Sn$_2$Zn$_5$Se$_2$Te$_5$ [R3m] was studied in r²SCAN, where its volume equals 30.8 Å³/atom.
TiVN$_2$ (titanium vanadium nitride) [C2/m] was studied in r²SCAN, where its density of states within about 0.2 eV of the Fermi level equals 0.325 states/eV per atom.
Within GGA-PBEsol, Al$_5$B$_2$P$_2$As$_5$ [R3m] (+3% (0001) biaxial strain, out-of-plane dimension fixed) is found to have an energy relative to the unstrained cell of 19.69 meV/atom and a mean in-plane stress, positive in tension of 5.114 GPa.
intermetallic SrNi$_2$Ga$_2$ [I4/mmm] was studied in MACE-MPA-0 (machine-learned potential), where its volume equals 19.0 Å³/atom.